Task: estimate the PBEsol result for orthorhombic Ca2MgRu2 [Immm].
Answer: cell volume per atom 21.3 Å³/atom

Q: What does PBEsol give for trigonal GeSi5C6 [P3m1]?
A: The cell volume per atom is 10.6 Å³/atom.

Q: What does PBEsol give for trigonal Ga4NP2Sb [P3m1] (uniaxial strain ε = -1% along [1-100])?
A: The cell volume per atom is 19.6 Å³/atom.

Q: What does r2SCAN+SOC give for Rb2AcBiS4 [P2/m]?
A: The cell volume per atom is 31.0 Å³/atom.

Task: estimate the PET-OMat-S (machine-learned potential) result for rhombohedral Tl3PS3 [R3m].
Answer: cell volume per atom 28.1 Å³/atom

Task: estimate the r2SCAN result for inverse Heusler Fe2CoGe.
Answer: cell volume per atom 11.5 Å³/atom

Task: estimate the PBEsol result for tetragonal CsIn4Br5 [I4/m].
Answer: cell volume per atom 36.7 Å³/atom

Q: What does PBEsol give for hexagonal LaAlSn [P-6m2]?
A: The cell volume per atom is 25.7 Å³/atom.

Q: What does HSE06+D3(BJ) give for monoclinic copper(III) fluoride (CuF3) [C2/m] (biaxial ε_∥ = -0.8%, (001) plane)?
A: The cell volume per atom is 12.1 Å³/atom.

Task: estimate the PET-MAD-S 1.6+D3(BJ) (machine-learned potential) result for orthorhombic ordered In0.25Ga0.75P [Pmm2].
Answer: cell volume per atom 21.2 Å³/atom

Task: estimate the BLYP result for cubic TaPdCu4 [F-43m].
Answer: cell volume per atom 13.8 Å³/atom

Q: What does r2SCAN give for rhombohedral ordered Ga0.2Al0.8Sb [R3m]?
A: The cell volume per atom is 29.3 Å³/atom.

Task: estimate the rVV10 result for SnSi2Ge3 [Cm] (+2% biaxial strain in the (001) plane).
Answer: cell volume per atom 25.8 Å³/atom

Q: What does r2SCAN give for rhombohedral NiAg2In4 [R-3m]?
A: The cell volume per atom is 21.7 Å³/atom.

Q: What does PET-OMat-S (machine-learned potential) give for monoclinic Ag4Ge2S4TeSe [Cm]?
A: The cell volume per atom is 25.0 Å³/atom.

Q: What does BLYP give for cubic perovskite cesium magnesium chloride [Pm-3m] (external pressure of 1 GPa)?
A: The cell volume per atom is 27.5 Å³/atom.

Task: estimate the PBEsol result for half-Heusler TiCoAs [F-43m] (at 16 GPa).
Answer: cell volume per atom 13.2 Å³/atom

Task: estimate the PBEsol result for rhombohedral Al3BP4 [R3m].
Answer: cell volume per atom 18.2 Å³/atom

Q: What does HSE06 give for tetragonal Zn2YSi2 [P4/mmm]?
A: The cell volume per atom is 17.6 Å³/atom.

Q: What does r2SCAN+D3(BJ)-ATM give for tetragonal Na2MgSiS4 [I-42m]?
A: The cell volume per atom is 19.7 Å³/atom.

Task: estimate the HSE06 result for CoNiPd [Imm2].
Answer: cell volume per atom 13.2 Å³/atom

Task: estimate the PBEsol result for tetragonal K2BaMgP2 [P-4m2].
Answer: cell volume per atom 31.6 Å³/atom

Task: estimate the WC result for tetragonal Ag2MnPbSe4 [I-42m] (remark: doubtful: it relaxed to a cell whose proportions differ from the given one's by over 8%).
Answer: cell volume per atom 27.1 Å³/atom

Q: What does PBEsol give for monoclinic Ag2CdSiSe2Te2 [C2]?
A: The cell volume per atom is 27.6 Å³/atom.